Q: What does r2SCAN on HSE06 geometries give for F on O's site next to Mg on Hf's site in monoclinic HfO2 [P21/c] (charge 0, spin 1/2, on the O site with 3 Hf at a mean 2.08 Å, about C1 symmetry, nucleus: O with 3 Hf at 2.04 to 2.18 Å, 2.64 Å from the atom with the most spin) (remark: this charge is never the stable one)?
A: The net spin within the atom's Voronoi cell is 0.080 electrons.

Task: estimate the HSE06 hybrid DFT result for rhodium replacing silicon in 4H-SiC (4H polytype, charge 0, spin 1/2, on the hexagonal site of Si, about Cs symmetry, nucleus: Si with 4 C at 1.87 to 1.89 Å, 3.12 Å from the atom with the most spin, mean of 2 alike).
Answer: net spin within the atom's Voronoi cell 0.022 electrons, site-projected net spin of s character (PAW sphere) 0.002 electrons, p contribution to the site's PAW-sphere spin magnetisation 0.003 electrons and d-orbital spin population in the atom's PAW sphere 0.005 electrons